DFT-HSE06 predicts that Heusler ErCu₂In has a computed band gap of 0.00 eV.